Formula	Symmetry	Functional	Bulk modulus [GPa]	experiment
orthorhombic RbNaO2	#59	MACE-MPA-0 (machine-learned potential)	32	-
cubic Mg4SnSiO8	#216	PBEsol	160	-
body-centered cubic Nb	-	PET-MAD-S 1.6 (machine-learned potential)	107	bulk modulus 168 GPa (bcc)
hexagonal MoW3O8	#187	PET-OMAD-S+D3(BJ) (machine-learned potential)	102	-
cubic BaSrPb6	#225	PET-OMAD-S (machine-learned potential)	36	-
BiSbSeTe2	Cm	PET-OMat-S (machine-learned potential)	8	-
monoclinic Ta2Nb4N3	#12	PET-MAD-S 1.6 (machine-learned potential)	224	-
Ta3Nb4W	Pmmm	PET-OMat-S (machine-learned potential)	186	-